According to r2SCAN, the (100) surface of Ti2Pt (space group I4/mmm) (6.3 Å film) has a density of states within about 0.2 eV of the Fermi level of 0.936 states/eV per atom. According to PET-OMat-S (machine-learned potential), a substitutional Zn impurity at the Ga site in Ta2GaC MAX phase (1-in-8 replacement) has a substitution energy of 0.5 eV. At the PET-OMat-S (machine-learned potential) level, LaCo2Ga5 (space group Immm) shows a volume of 17 Å³ per atom. According to PBEsol, TaVN (space group P3m1) has a density of states within about 0.2 eV of the Fermi level of 0.459 states/eV per atom, a mean Fermi velocity of 4.780 10⁵ m/s, a shear modulus (Hill average) of 139.6 GPa, a Young's modulus (Hill average) of 356.6 GPa, an elastic constant C11 of 488.2 GPa and an elastic constant C12 of 127.6 GPa. At the PBEsol+D3(BJ) level, Pb2AuI7 (100) (space group P-1) (8.6-Å-thick slab) shows a theoretical smallest direct gap of 0.962 eV. At the r2SCAN level, La4AsTe3 (space group Cmmm) shows a density of states within about 0.4 eV of the Fermi level of 0.534 states/eV per atom. According to PBEsol+DMFT, Cu3GeO4 (010) (space group Pmn2_1) (10.9-Å-thick slab) has a largest lasting moment of a d shell in the paramagnet of 0.003 μB, a largest instantaneous moment of a d shell of 0.239 μB and a mass enhancement of the quasiparticles of 1.000. At the PET-MAD-S 1.6 (machine-learned potential) level, Si substituting for Al (5-fold site) in CaZn2Al2 (space group Cmme) (1 in 12) shows a substitution energy of -0.3 eV.